* reduced-density amorphous InGaZnO4 (ρ = 5.53 g cm⁻³), In atom (bonded to 5 O; to 6 O without the defect; 2.30 Å from the defect) at an O vacancy (charge 0; the missing O was bonded to 3 In; nearest metals In at 1.8 Å, In at 2.3 Å, In at 2.3 Å, Ga at 3.6 Å and Zn at 3.6 Å): r2SCAN (remark: not checked against measurements; a learned potential made the glass; with the core hole its sign may differ) initial-state ΔBE(In 1s) vs. the In mean in the defect-free film 0.32 eV, initial-state ΔBE(In 1s) vs. the same atom without the defect 0.69 eV
* amorphous-phase In2O3, In atom (bonded to 6 O; 3.44 Å from the defect) at interstitial H (charge -1; as H on metal; nearest metals In at 1.9 Å, In at 1.9 Å, In at 2.7 Å, In at 2.7 Å and In at 3.4 Å): r2SCAN (remark: not checked against measurements; a learned potential made the glass; usually not the lowest form at this charge; includes a lasting rearrangement of the glass; without the cell's charged background, about 0.2 eV higher per unit of positive charge; with the core hole its sign may differ) initial-state ΔBE(In 1s) vs. the In mean in the defect-free film -0.11 eV, initial-state ΔBE(In 1s) vs. the same atom without the defect 0.01 eV
* In-Ga-Zn oxide (amorphous, 3:1:1 metal atomic ratio), In atom (bonded to 6 O; 2.87 Å from the defect) at interstitial H (charge +1; as a hydroxyl; nearest metals In at 2.6 Å, In at 2.6 Å, In at 2.8 Å, In at 2.9 Å and In at 3.1 Å): r2SCAN (remark: not checked against measurements; a learned potential made the glass; without the cell's charged background, about 0.2 eV higher per unit of positive charge; with the core hole its sign may differ) initial-state ΔBE(In 1s) vs. the In mean in the defect-free film -0.03 eV, initial-state ΔBE(In 1s) vs. the same atom without the defect 0.09 eV
* In-Ga-Zn oxide (amorphous, 2:1:1 metal atomic ratio), In atom (neighbours O at 2.05, 2.07, 2.07 and 2.10 Å; nearest metal Ga at 2.98 Å; 2.12 Å from the defect) at an O vacancy (charge +2; the missing O was bonded to 4 In; nearest metals In at 2.1 Å, In at 2.2 Å, In at 2.6 Å, In at 2.9 Å and In at 3.5 Å): r2SCAN (remark: not checked against measurements; a learned potential made the glass; without the cell's charged background, about 0.2 eV higher per unit of positive charge; with the core hole its sign may differ) initial-state ΔBE(In 1s) vs. the In mean in the defect-free film 0.29 eV, initial-state ΔBE(In 1s) vs. the same atom without the defect 0.42 eV
* In-Ga-Zn oxide (amorphous, 3:2:1 metal atomic ratio), In atom (bonded to 6 O; to 5 O without the defect; 3.11 Å from the defect) at interstitial H (charge -1; as a hydroxyl; nearest metals Zn at 2.5 Å, Ga at 2.5 Å, In at 2.7 Å, In at 2.8 Å and Ga at 3.0 Å): r2SCAN (remark: not checked against measurements; a learned potential made the glass; metals trap two of the electrons, and in HSE06 such forms are almost never as stable as charge +1; without the cell's charged background, about 0.2 eV higher per unit of positive charge; with the core hole its sign may differ) initial-state ΔBE(In 1s) vs. the In mean in the defect-free film -0.01 eV, initial-state ΔBE(In 1s) vs. the same atom without the defect -0.04 eV
* In-Ga-Zn oxide (amorphous, 3:1:2 metal atomic ratio), In atom (bonded to 6 O; 3.95 Å from the defect) at interstitial H (charge -1; as a hydroxyl; nearest metals In at 2.3 Å, In at 2.4 Å, In at 2.4 Å, In at 2.8 Å and In at 2.9 Å): r2SCAN (remark: not checked against measurements; a learned potential made the glass; it may ionize in a larger cell; metals trap two of the electrons, and in HSE06 such forms are almost never as stable as charge +1; without the cell's charged background, about 0.2 eV higher per unit of positive charge; with the core hole its sign may differ) initial-state ΔBE(In 1s) vs. the In mean in the defect-free film -0.42 eV, initial-state ΔBE(In 1s) vs. the same atom without the defect 0.06 eV
* In-Zn-O in the amorphous phase (In:Zn at. ratio 1:1), In atom (bonded to 6 O; 3.82 Å from the defect) at an O vacancy holding two H (charge 0; as two H on metals; the missing O was bonded to 4 In; nearest metals In at 2.1 Å, In at 2.2 Å, In at 2.2 Å, In at 2.3 Å and Zn at 3.5 Å): r2SCAN (remark: not checked against measurements; a learned potential made the glass; with the core hole its sign may differ) initial-state ΔBE(In 1s) vs. the In mean in the defect-free film -0.49 eV, initial-state ΔBE(In 1s) vs. the same atom without the defect -0.01 eV
* amorphous In-Zn oxide (In:Zn = 1:3), In atom (with a share of the trapped electrons; neighbours O at 2.17, 2.22, 2.24 and 2.52 Å; nearest metal Zn at 2.82 Å; 1.39 Å from the defect) at an O vacancy (charge 0; the missing O was bonded to 2 In and 2 Zn; nearest metals In at 1.4 Å, Zn at 2.1 Å, In at 2.7 Å, Zn at 3.2 Å and Zn at 3.3 Å): r2SCAN (remark: not checked against measurements; a learned potential made the glass; includes a lasting rearrangement of the glass; with the core hole its sign may differ) initial-state ΔBE(In 1s) vs. the In mean in the defect-free film 0.39 eV, initial-state ΔBE(In 1s) vs. the same atom without the defect 0.31 eV
* In-Ga-Zn oxide (amorphous, 4:1:1 metal atomic ratio), In atom (bonded to 5 O; 3.71 Å from the defect) at an O vacancy (charge +2; the missing O was bonded to 4 In; nearest metals In at 2.2 Å, In at 2.2 Å, In at 2.7 Å, In at 3.4 Å and In at 3.7 Å): r2SCAN (remark: not checked against measurements; a learned potential made the glass; includes a lasting rearrangement of the glass; without the cell's charged background, about 0.2 eV higher per unit of positive charge; with the core hole its sign may differ) initial-state ΔBE(In 1s) vs. the In mean in the defect-free film 0.31 eV, initial-state ΔBE(In 1s) vs. the same atom without the defect -0.22 eV
* In-Zn-O in the amorphous phase (In:Zn at. ratio 5:1), In atom (bonded to 5 O; to 6 O without the defect; 2.96 Å from the defect) at an O vacancy holding one H (charge +1; as H on metal; the missing O was bonded to 4 In; nearest metals In at 2.0 Å, In at 2.2 Å, In at 2.8 Å, In at 3.0 Å and In at 3.6 Å): r2SCAN (remark: not checked against measurements; a learned potential made the glass; without the cell's charged background, about 0.2 eV higher per unit of positive charge; with the core hole its sign may differ) initial-state ΔBE(In 1s) vs. the In mean in the defect-free film 0.08 eV, initial-state ΔBE(In 1s) vs. the same atom without the defect 0.17 eV
* amorphous In-Ga-Zn oxide (In:Ga:Zn = 5:1:3), In atom (bonded to 5 O; 3.59 Å from the defect) at an O vacancy holding two H (charge +2; as one H on metal and a hydroxyl; the missing O was bonded to 3 In and 1 Zn; nearest metals In at 2.0 Å, In at 2.5 Å, In at 2.6 Å, Zn at 2.6 Å and In at 3.6 Å): r2SCAN (remark: not checked against measurements; a learned potential made the glass; without the cell's charged background, about 0.2 eV higher per unit of positive charge; with the core hole its sign may differ) initial-state ΔBE(In 1s) vs. the In mean in the defect-free film -0.17 eV, initial-state ΔBE(In 1s) vs. the same atom without the defect 0.14 eV